Computed values

## lone molybdenum adatom on a pseudomorphic Ir monolayer film on Cu(111)
RPBE results
remark: the same calculation in r2SCAN+rVV10 missed its lab check on metal adatoms; the added element's arrangement is assumed
atomic adsorption energy with respect to the isolated atom (negative means binding): -4.707 eV

## layer of Ta(ads) on N-terminated ε-TaN(10-11), supercell area of 1.12 nm²
rev-vdW-DF2 results
remark: lies above a mixture of thinner and denser layers in rev-vdW-DF2
Φ(θ = 3.6 nm⁻²): 3.92 eV
mean atoms-in-molecules (Bader) net charge per adsorbate at 3.6 per square nanometre: 0.40 e
Φ(θ = 5.4 nm⁻²): 3.79 eV
mean atoms-in-molecules (Bader) net charge per adsorbate at 5.4 per square nanometre: 0.29 e
Φ(θ = 7.1 nm⁻²): 4.06 eV
mean atoms-in-molecules (Bader) net charge per adsorbate at 7.1 per square nanometre: 0.38 e

## (101)-oriented α-cristobalite SiO2 with surface fluorine at an areal density of 4.9 × 10¹⁴ cm⁻², recoil ejection of SiF from the surface, 24.24 eV center-of-mass recoil of SiF along the outward normal, with its Si atom 1.45 Å below the highest atom and 3 Si-O bonds to the substrate, cell area 1.63 nm², T = 0 K, one trajectory
r²SCAN molecular dynamics results
max. displacement in the slab as the SiF group gets clear: 0.54 Å

## cluster of 6 Ir atoms on Rh(111), unreacted adsorbed state
PBEsol results
remark: the same calculation in r2SCAN+rVV10 missed its lab check; a larger cell may hold a lower, longer shape
energy of the heaped or upright form less the flat-lying form: 1.11 eV

## amorphous Al2O3 with 7.2 OH per 100 Å² of surface, reaction O-H* + MoCl5 → O-MoCl4* + HCl at a full inhibitor layer of butylphosphonic acid (bound by BuPO3H2 + OH* → PC4H10O3* + H2O; 5.4 per nm²), less one molecule per cell,, surface cell area 1.11 nm²
r²SCAN+rVV10 results
remark: not checked against measurements; one patch of a glass that a learned potential made; the reference layer relaxed to a lower form; the slab has a lower form
net reaction energy with reactants and products at infinite separation: -0.10 eV

## aminated monoclinic HfO2(001), with 3.8 bridging NH2 and 3.8 bridging OH per nm², after adsorbing 5.7 HCl per nm², removal of one surface atom as HfCl4(g), 1.05 nm² cell
rev-vdW-DF2//r²SCAN+rVV10 results
remark: not checked against measurements; a rebuilt layer, which a real surface needn't reach; an upper bound; the starting surface has a lower form
removal energy at the easiest site found, with any ligands taken from the surface: 4.04 eV

## amorphous InGaZnO_x (In/Ga/Zn molar ratio 1/3/2), In atom (neighbours O at 2.05, 2.10, 2.11, 2.24 and 2.27 Å; nearest metal Ga at 3.03 Å; 4.26 Å from the defect) at an O vacancy (charge +1; the missing O was bonded to 1 In and 2 Zn; nearest metals In at 2.0 Å, Zn at 2.0 Å, Zn at 2.5 Å, In at 3.4 Å and In at 3.4 Å)
HSE06 on r²SCAN geometries results
remark: a learned potential made the glass; this form is never the stable one in HSE06
local s spin magnetization inside the PAW sphere: 0.002 electrons
n_p↑ − n_p↓ within the atomic PAW sphere: 0.000 electrons
d-projected spin population within the atomic PAW sphere: 0.000 electrons

## reaction LaCl3(C2H4)(g) + e⁻ → LaCl2(C2H4)(g) + Cl⁻(g)
CCSD(T)//ωB97X-D3(BJ) results
remark: not checked against measurements
reaction threshold energy from thermochemistry at 0 K: 1.31 eV

## amorphous Ta2O5 with 4.7 OH per 100 Å² of surface, tricarbonyl(2,3-dimethylbutadiene)ruthenium adsorbed, at a gas pressure of 10 Pa, in a 1.27 nm² simulation cell
transition-state theory on HSE06-D3(BJ)//r²SCAN+rVV10 results
remark: not checked against measurements; one patch of a glass that a learned potential made; the slab has a lower form
log10(θ) at adsorption-desorption equilibrium for the intact molecule, 250 °C, reactions ignored: -2.3

## m-zirconia, nitrogen-vacancy pair (N(O)–V(O)), charge 0, spin 1/2, on the O site with 4 Zr at a mean 2.21 Å and the O site with 3 Zr at a mean 2.09 Å, about C1 symmetry, nucleus: Zr with 7 O at 2.06 to 2.28 Å, 3.39 Å from the atom with the most spin
HSE06 results
remark: hardly checked against measurements for such a metal; the orbital term is left out, and may be large; the isotropic part lacks core polarization
Zr-91 spin-dipolar hyperfine constant A_dip (A∥ = A_iso + 2A_dip): -0.43 MHz

## a-InGaZnO4 functionalized with OH at 6.9 groups/nm², surface O atom (bonded to H and Ga, and to Zr of the adsorbate; donating an H bond to O; 0.5 Å below the adsorbate-free surface's top heavy atom) beside reacted ZrCp(NMe2)3 (turned into C11H24N3Zr (with H from the slab, on Ga and O)), θ = 0.86 nm⁻²
HSE06 ΔSCF on r²SCAN+rVV10 geometries results
remark: its lab check passed, but had no case like this; one small patch, and a learned potential made the glass; the surface is metastable, as it has a lower form; other products may be lower
O 1s BE (vs. E_vac of the adsorbate-free surface, one-point calibration to experiment): 536.59 eV
O 1s relative binding energy (substrate line set to zero): 2.06 eV

## zinc-blende AlP in F-43m, W on Al's site, charge +1, 2 unpaired electrons
PBEsol results
d_W–P (4 nearest P): 2.35 Å
k_stretch(W–P) for the 4 nearest P atoms: 11.1 eV/Å²

## NH3 + O → NH2 + OH reaction with all species adsorbed on W(110)
harmonic transition-state theory on RPBE//rev-vdW-DF2 results
log10 of the reverse rate coefficient in s⁻¹ per surface site at 300 °C, for unit coverages of the reacting species: 9.1

## gaseous V(SH)3, name: tris(sulfanyl)vanadium
ωB97M-V//ωB97X-D3(BJ) results
remark: not checked against measurements; unsure, as CCSD(T) disagrees
first adiabatic ionization energy: 8.43 eV

## amorphous In-Ga-Zn oxide (In:Ga:Zn = 2:2:1), O atom (bonded to 1 In, 2 Ga and 1 Zn; 4.00 Å from the defect) at interstitial H (charge -1; as H on metal; nearest metals Ga at 1.8 Å, Zn at 1.9 Å, In at 2.0 Å, Ga at 3.3 Å and Zn at 3.7 Å)
r2SCAN results
remark: not checked against measurements; a learned potential made the glass; usually not the lowest form at this charge; without the cell's charged background, about 0.2 eV higher per unit of positive charge; with the core hole its sign may differ
initial-state O 1s binding energy relative to the average for oxygen in the defect-free film: -0.10 eV
defect-induced initial-state shift in the O 1s binding energy of the same atom: -0.01 eV

## indium arsenide, zinc incorporated on the indium sublattice (Zn(In)), BTE-RTA, T = 300 K, q = -1, n_def = 1e20 cm⁻³, carrier-phonon scattering not included
r²SCAN + T-matrix and Boltzmann transport results
remark: this method missed its lab check on dopants that give free carriers; the defect's scattering is probably a little low; the change in the bonds probably reaches beyond the atoms calculated; the host's gap nearly or wholly closes in this functional
upper cutoff frequency for 50% of the cumulative phonon thermal conductivity: 1.1 THz
mean free path below which phonons carry 50% of the heat: 400 nm

## sinoite (disilicon dinitride oxide), nitrogen–silicon divacancy (V(N)–V(Si)), charge +1, spin 1, about C1 symmetry, nucleus: Si with 2 O at 1.63 to 1.64 Å and 2 N at 1.72 to 1.93 Å, part of the defect, 3.31 Å from the atom with the most spin
HSE06 results
N↑ − N↓ in the atom's Voronoi cell: 0.016 electrons
integrated s spin density inside the atomic PAW sphere: 0.002 electrons
N_p↑ − N_p↓ in the atom's PAW sphere: 0.005 electrons
d-orbital spin population in the atom's PAW sphere: 0.003 electrons

## scission of surface-bound CCCCC into surface-bound CCCC and a carbon adatom on the Al termination of Al3Ti(110)
harmonic transition-state theory on RPBE//rev-vdW-DF2 results
log₁₀ of the forward rate constant k_f (s⁻¹) at 200 °C: 0.6
log₁₀ of the forward rate constant k_f (s⁻¹) at 300 °C: 2.8
log₁₀ of the forward rate constant k_f (s⁻¹) at 400 °C: 4.3
log10 of the reverse rate coefficient in s⁻¹ per surface site at 300 °C, for unit coverages of the reacting species: 10.1

## the gas-phase reaction Al(CH3CH(CH3)O)I2 → Al(CH3)I2 + CH3CHO
transition-state theory on ωB97M(2)//PBE0-D3(BJ) with Lindemann falloff results
remark: the same calculation in ωB97M-V missed its lab check on main-group rates; the saddle lies below the separated products
log10 k (s⁻¹) at 300 °C in 100 Pa N2: -0.9

## vacancy-compensated Yb-doped Pca2₁ ZrO2, Yb on 18.8% of cation sites and vacancies on 4.69% of O sites, zero pressure, one Zr26Yb6O61 SQS
HSE06 results
remark: not checked against measurements; the polar phase is strongly distorted
mean optical dielectric constant: 4.46

## Si(111):H with a single H on every topmost Si atom, surface Si atom (bonded to H and 2 Si, and to O of the adsorbate; 0.2 Å above the adsorbate-free surface's top heavy atom) beside reacted N2O (split into N2 (with no bond to the surface) and O (on Si)), θ = 0.87 nm⁻²
r²SCAN ΔSCF on r²SCAN+rVV10 geometries results
remark: other products may be lower
Si 2p3/2 BE (vs. E_vac of the adsorbate-free surface, one-point calibration to experiment): 104.85 eV
Si 2p3/2 relative binding energy (substrate line set to zero): 0.86 eV
initial-state part of BE(Si 2p3/2) − BE(substrate Si 2p3/2): 0.23 eV
ΔBE_final(Si 2p3/2) vs. substrate peak: 0.63 eV

## the reaction Ru(cymene)(tmm)* → Ru(cymene)* + tmm* on Ru(0001) precovered with 10.1 H per nm², 1.59 nm² cell, cymene: p-cymene, tmm: trimethylenemethane
harmonic transition-state theory on RPBE//rev-vdW-DF2 results
remark: the search may have missed a lower arrangement of the layer; the path may rise further; any barrier to entering the layer is left out; only an estimate, as no saddle converged; may be too fast, as any rise to the separated fragments isn't counted
log₁₀ of the reaction probability per gas-surface collision at 300 °C, without blocking by the layer: -18.7

## hafnon (hafnium silicate), silicon-site vacancy (V(Si)), charge +1, spin 3/2, about Cs symmetry, nucleus: O with 1 O at 1.31 Å and 2 Hf at 2.21 to 2.84 Å, 6.54 Å from the atom with the most spin
HSE06 results
remark: this charge is never the stable one; a lower, rearranged state exists; the state is in doubt; the ground state is unsure
isotropic hyperfine parameter a for ¹⁷O: -14.4 MHz
¹⁷O axial hyperfine parameter b with A∥ = a + 2b: -30.6 MHz
N↑ − N↓ in the atom's Voronoi cell: 0.526 electrons
integrated s spin density inside the atomic PAW sphere: 0.009 electrons
N_p↑ − N_p↓ in the atom's PAW sphere: 0.435 electrons

## wurtzite-structure GaN with 41.7% of its cation sites occupied by Sc, film orientation (0001), biaxial strain +2%, one Ga28Sc20N48 SQS, switching path: uniform, via layered hexagonal
LDA results
remark: not checked against measurements
energy barrier for polarization reversal: 139.8 meV per formula unit
relative energy of the reversed state (initial state = 0, dopants not redistributed): -1.5 meV per formula unit

## dissociation of adsorbed CH2NH2 into adsorbed CH2 and NH2 on the Si-terminated NbSi2(10-12) surface
harmonic transition-state theory on rev-vdW-DF2 results
remark: this method missed its lab check on barriers
log₁₀ of the forward rate constant k_f (s⁻¹) at 200 °C: 0.9
log₁₀ of the forward rate constant k_f (s⁻¹) at 300 °C: 3.2
log₁₀ of the forward rate constant k_f (s⁻¹) at 400 °C: 4.8
log10 of the reverse rate coefficient in s⁻¹ per surface site at 300 °C, for unit coverages of the reacting species: -6.1

## polar orthorhombic (Pca21) ZrO2 with Y on 12.5% of the cation sites and Mo on 6.25% of the cation sites, stress-free, one quasi-random Zr26Y4Mo2O64 cell, lowest unconstrained path found for polarization reversal in 32 formula units
PBEsol results
remark: not checked against measurements; the path passes a structure below both polar states; its saddle is one of uniform reversal
energy barrier for polarization reversal: 12.9 meV per formula unit

## the aqueous cleavage of the Si-Si bond of Si(SiH3)(OH)2-SiH3 (a cluster model of silicon) by F⁻ with NH4⁺, 3 further explicit waters, etchant at 1 mol/L, its parts already together, associative path
PBE0-D3(BJ)/SMD//B3LYP-D4 results
remark: this method missed its lab check
ΔG of the reactant complex vs. separated reactants (25 °C): 6.3 kJ mol⁻¹
G_rel of the 1st TS (forming Si–F bond, 25 °C, zero at separated reactants): 42.1 kJ mol⁻¹
relative Gibbs energy of intermediate 1 (adduct, 25 °C, separated reactants = 0): 31.0 kJ mol⁻¹
G_rel of the second TS (Si–Si bond rupture, 25 °C, zero at the isolated reactants): 46.9 kJ mol⁻¹
Gibbs free energy of the second intermediate (bond cleaved, new group on the central atom) relative to the separated reactants at 25 °C: 29.8 kJ mol⁻¹
G_rel of the 3rd TS (H transfer, T = 25 °C, zero at separated reactants): 31.9 kJ mol⁻¹

## ruthenocene on clean Ta(110), molecular adsorption, coverage 0.81 nm⁻²
r²SCAN+rVV10 results
remark: partly dissociated, with a bond stretched by over 18%
adsorbate net charge from Bader analysis: -2.54 e
work function shift upon adsorption: -1.45 eV

## Pbcn TiO2 (100) slab model (α-PbO2 prototype, 8 cation layers, no substrate), Miller indices referred to a 4.5 × 5.5 × 4.9 Å cell, clean surface
LDA on r²SCAN+rVV10 geometries results
remark: not checked against measurements; these methods wrongly put other TiO2 phases below rutile
energy above the bulk P42/mnm rutile phase: 288.8 meV per cation
energy of the parent bulk crystal relative to bulk rutile (P42/mnm): -28.2 meV per cation

## Si(110) with H termination away from the reaction site, reaction SiH2Cl2(g) → SiH2Cl* + Cl* (dissociative adsorption; SiH2Cl goes to the Ge atom and Cl to the Si atom) at two bonded surface atoms (bare Si and bare Ge), 1.25 nm² supercell
RPBE//r²SCAN+rVV10 results
remark: r2SCAN+rVV10 missed its lab check on barriers
activation energy from the adsorbed state: 0.27 eV
ΔE‡ measured from the infinitely separated reactants: 0.54 eV
reverse barrier: 1.51 eV
energetic span of the reaction path (largest rise from any state to a later one): 0.54 eV

## the aqueous conversion of [Ga(H2PO4)2(H2O)4]⁺ (octahedral, singlet, ligand bound by 2 phosphoryl O, protonated at phosphoryl O ×4) to [Ga(H2PO4)(H3PO4)(OH)(H2O)3]⁺ (octahedral, singlet, ligand bound by 2 phosphoryl O, protonated at phosphoryl O ×5), balanced by liquid water; ligand, in any protonation state: phosphate
LC-ωPBE-D3(BJ)/SMD//B3LYP-D4 with no outer waters results
remark: not checked against measurements
ΔG⦵ at 25 °C: 6.7 kJ mol⁻¹

## wurtzite-structure Al0.75Sc0.25N with 16.7% of its cation sites occupied by La, (0001) film, -1% biaxial strain, one Al28Sc12La8N48 SQS, single-domain
LDA results
remark: not checked against measurements
piezoelectric coefficient e33: 1.97 C m⁻²
piezoelectric coefficient e31: -0.84 C m⁻²
piezoelectric coefficient e15: -0.71 C m⁻²
e31,f: -1.94 C m⁻²